Simulation summary

Q: What does r²SCAN+SOC give for the (100) surface of Y2Pt2Bi (P4/mbm) (3.9 Å film)?
A: The vacuum work function is 4.23 eV.

Q: What does PET-OMat-S (machine-learned potential) give for AlIn7P2Sb6 (Pm)?
A: The K0 is 41 GPa.

Task: estimate the vdW-DF-C09 result for the (100) surface of Rh4Ni3Ge (I4/mmm) (5.7 Å film).
Answer: calculated band gap Eg 0.00 eV

Task: estimate the HSE12s+SOC result for the (100) surface of BaCaZnP2 (Cmc21) (4.2 Å film).
Answer: EA 1.43 eV

Q: What does sX-LDA give for stannite-type copper zinc tin sulphide?
A: The calculated maximum gap around the Fermi energy is 1.241 eV and the calculated energy gap between occupied and unoccupied states is 1.241 eV.

Task: estimate the LDA result for a Bi dopant on a Ni site in B20 nickel monosilicide (1 out of 16) (remark: doubtful: it includes the strain energy of another functional's geometry).
Answer: substitution energy 5.72 eV

Q: What does HSE06 give for a W dopant on a Sn site (site 2 of 2) in Sn2GeSiO8 (Imm2) (1 out of 8)?
A: The calculated maximum gap around the Fermi energy is 1.541 eV, the calculated energy gap between occupied and unoccupied states is 0.867 eV, the net spin magnetisation per cell is 2 Bohr magnetons and the largest local magnetic moment (spin contribution) is 1.037 Bohr magnetons.

Q: What does HSE06 give for a two-dimensional (2D) nanosheet of Ca2MnBr6?
A: The calculated maximum gap around the Fermi energy is 4.759 eV, the calculated energy gap between occupied and unoccupied states is 4.759 eV and the largest local magnetic moment (spin contribution) is 4.683 Bohr magnetons.

Task: estimate the r²SCAN+SOC result for a neutral Hf vacancy in HfPdGe (P63mc) (36-atom cell).
Answer: mean density of states in a window of roughly ±0.4 eV centred on EF 0.359 states/eV per atom

Task: estimate the HSE06 result for a B dopant on a N site in CaCo2Si2N (I4/mmm) (1 out of 5) (remark: doubtful: it includes the strain energy of another functional's geometry).
Answer: substitution energy 3.22 eV

Task: estimate the PBEsol result for FrScSe2 (P6_3/mmc).
Answer: K0 42 GPa

Task: estimate the PBEsol result for HgSbAs (R3m).
Answer: K0 28 GPa

Task: estimate the PBEsol result for a Cr dopant on a Fe site in FeCoB2 (Amm2) (1 out of 6).
Answer: mean density of states in a window of roughly ±0.4 eV centred on EF 0.760 states/eV per atom, degree of spin polarisation around EF -15.09 %, net spin magnetisation per cell 4.589 Bohr magnetons and largest local magnetic moment (spin contribution) 0.890 Bohr magnetons

Q: What does SevenNet-l3i5 (machine-learned potential) give for a neutral Au antisite on the Zn site (11-fold site) in Au2Zn3Sn2 (P6_3/mmc) (vs. pure elements, 42 atoms/cell)?
A: The formation energy is -0.34 eV.

Task: estimate the LDA result for Ca2PtGe2 (C2/m).
Answer: mean density of states in a window of roughly ±0.4 eV centred on EF 0.428 states/eV per atom

Task: estimate the PBEsol result for a neutral Mn antisite on the Pd site (site 1 of 4) in Sc2MnPd9 (P4/mmm) (24-atom simulation cell).
Answer: mean density of states in a window of roughly ±0.4 eV centred on EF 0.629 states/eV per atom, degree of spin polarisation around EF 10.71 %, net spin magnetisation per cell 12.82 Bohr magnetons and largest local magnetic moment (spin contribution) 3.906 Bohr magnetons

Q: What does r²SCAN give for the (100) surface of Zr4N3 (I4/mmm) (t_film = 9.1 Å)?
A: The mean density of states in a window of roughly ±0.2 eV centred on EF is 0.542 states/eV per atom.

Q: What does PBEsol+DMFT give for Sr2MnNi3Ge4 (C222)?
A: The maximum long-time d-shell magnetic moment in the paramagnetic phase is 2.982 Bohr magnetons and the largest instantaneous d-shell moment m_inst is 3.282 Bohr magnetons.

Task: estimate the SevenNet-0 (machine-learned potential) result for Pd6Pt2In (Immm).
Answer: formation enthalpy -0.18 eV atom⁻¹

Task: estimate the TASK result for a two-dimensional (2D) nanosheet of MgPbBr4 (P2/m) (1L nanosheet) (remark: doubtful).
Answer: CBM effective mass 1.19 m₀

Q: What does vdW-DF-cx give for neutral Li in an interstitial position in Sr2IrPdO6 (P-1) (vs. pure elements, 30 atoms/cell) (remark: doubtful: it includes the strain energy of another functional's geometry)?
A: The formation energy is -2.72 eV.

Q: What does r²SCAN give for the (110) surface of MoNi2Zn (P4/mmm) (t_film = 9.3 Å)?
A: The mean density of states in a window of roughly ±0.2 eV centred on EF is 0.732 states/eV per atom.

When Ni (Fm-3m) is measured, the saturation moment per atom is 0.6 μB (bulk value).
Q: What does MS0 give for fcc nickel?
A: The net magnetic moment μ is 0.80 μB/atom.

Q: What does PBEsol+D3 give for Ba2MgS2I2 (I4/mmm)?
A: The harmonic average of the effective mass of holes over crystal directions is 0.837 m₀, the G_VRH is 22.67 GPa, the Hill Young's modulus EH is 57.78 GPa, the stiffness matrix element C11 is 82.88 GPa, the stiffness matrix element C12 is 30.75 GPa and the stiffness matrix element C13 is 21.23 GPa.